[DFT (r2SCAN)] MgIn₂SnO₆ in R3, #146: shear elastic modulus = 77 GPa, tensile modulus = 200 GPa
[r²SCAN+U+rVV10] TiGeO3 in R-3: shear elastic modulus = 29 GPa, tensile modulus = 73 GPa
[DFT (PBEsol)] CaRhBi in Pnma: shear elastic modulus = 26 GPa, tensile modulus = 70 GPa
[DFT (r2SCAN)] Fe47NiGe16 in I4/mmm: shear elastic modulus = 73 GPa, tensile modulus = 191 GPa
[DFT (r2SCAN)] HfMnNi₆ in P6₃/mmc, #194: shear elastic modulus = 87 GPa, tensile modulus = 226 GPa
[DFT (r2SCAN)] SrCu2Zn3 in P6/mmm: shear elastic modulus = 29 GPa, tensile modulus = 78 GPa
[DFT (r2SCAN)] Sc₂ZnN in P4/nmm, #129: shear elastic modulus = 73 GPa, tensile modulus = 181 GPa
[r²SCAN+rVV10] orthorhombic BaSi₂: shear elastic modulus = 22 GPa, tensile modulus = 55 GPa
[DFT (r2SCAN)] L12 Mg₃In in Pm3̄m, #221: shear elastic modulus = 25 GPa, tensile modulus = 62 GPa
[DFT (r2SCAN)] Hf₁₄ZrTcO₃₂ in P1, #1: shear elastic modulus = 101 GPa, tensile modulus = 263 GPa
[DFT (r2SCAN)] La₄MgTi₃O₁₂ in P1̄, #2: shear elastic modulus = 75 GPa, tensile modulus = 195 GPa
[r²SCAN+rVV10] PbCd2I6 in R-3: shear elastic modulus = 8 GPa, tensile modulus = 21 GPa
[DFT (r2SCAN)] Pt₆Cu₅As in Immm, #71: shear elastic modulus = 60 GPa, tensile modulus = 165 GPa
[DFT (r2SCAN)] Hf₂CoAs in P2₁/m, #11: shear elastic modulus = 87 GPa, tensile modulus = 217 GPa
[DFT (r2SCAN)] cubic SrMn₇O₁₂: shear elastic modulus = 91 GPa, tensile modulus = 238 GPa
[DFT (r2SCAN)] ZnIn₂GeN₄ in Pmn2₁, #31: shear elastic modulus = 73 GPa, tensile modulus = 189 GPa
[r²SCAN+rVV10] keithconnite (Pd₂₀Te₇): shear elastic modulus = 24 GPa, tensile modulus = 69 GPa
[DFT (r2SCAN)] ordered In₀.₅Al₀.₅Se in I4/mcm, #140: shear elastic modulus = 24 GPa, tensile modulus = 59 GPa
[DFT (r2SCAN)] Ti7TaN8 in Fm-3m: shear elastic modulus = 199 GPa, tensile modulus = 489 GPa
[DFT (r2SCAN)] Hf₁₆C₅N₃ in R3̄m, #166: shear elastic modulus = 55 GPa, tensile modulus = 149 GPa
[DFT (r2SCAN)] K₅GeAs₃ in Pnma, #62: shear elastic modulus = 10 GPa, tensile modulus = 25 GPa
[r²SCAN+U] ordered Ba₀.₂₅Sr₀.₇₅CaCoP₂O₈ in P1, #1: shear elastic modulus = 38 GPa, tensile modulus = 98 GPa
[r²SCAN+rVV10] Sc₇As₂Te₂ in Imm2, #44: shear elastic modulus = 48 GPa, tensile modulus = 119 GPa
[DFT (r2SCAN)] HfZr3 in P63/mmc: shear elastic modulus = 47 GPa, tensile modulus = 121 GPa